KLiMn2O4 [Pmm2] | DFT (PBEsol) | formation energy: -1.7 eV/atom
monoclinic MoTi3Si4 [Pm] | DFT (PBEsol) (remark: doubtful: it includes the strain energy of another functional's geometry) | formation energy: -0.7 eV/atom
tetragonal Ga2Ir2Eu [P4/nmm] | PBE+U | formation energy: -0.6 eV/atom
monoclinic ordered Cd0.2Mg0.8O [Cm] | DFT (PBE) (remark: doubtful: it includes the strain energy of another functional's geometry) | formation energy: -2.3 eV/atom
tetragonal TiTaHf2O8 [P-4m2] | DFT (PBE) | formation energy: -3.0 eV/atom
trigonal ordered W0.75Mo0.25N [P3m1] | PET-OMat-S (machine-learned potential) | formation energy: -0.2 eV/atom
orthorhombic ordered Ge0.5Si0.5O2 [Pmn21] | r2SCAN meta-GGA (remark: doubtful: it includes the strain energy of another functional's geometry) | formation energy: -2.4 eV/atom
orthorhombic Mn3TiLi2O8 [Cmc21] | PBE+U | formation energy: -2.4 eV/atom
Hf2SnTiO8 [I-42m] | MACE-MPA-0+D3(BJ) (machine-learned potential) | formation energy: -3.1 eV/atom
tetragonal LiInO [P4/mmm] | SCAN (remark: doubtful: it includes the strain energy of another functional's geometry) | formation energy: -1.3 eV/atom
orthorhombic Mn4Zr9P [Cmcm] | DFT (PBE) | formation energy: -0.3 eV/atom
Gd2Cu5Zn2 [R-3m] | PBE+U | formation energy: -0.2 eV/atom
trigonal ordered In0.25Ga0.75Te [P3m1] | r²SCAN+D3(BJ) | formation energy: -0.4 eV/atom
hexagonal Co6AlTa [P-6m2] | MS2 (remark: doubtful: it includes the strain energy of another functional's geometry) | formation energy: -0.2 eV/atom
hexagonal cesium cobalt trichloride [P63/mmc] | PET-OMat-S (machine-learned potential) | formation energy: -1.4 eV/atom
tetragonal ordered Hf0.8Zr0.2N [I4/m] | r2SCAN meta-GGA | formation energy: -2.0 eV/atom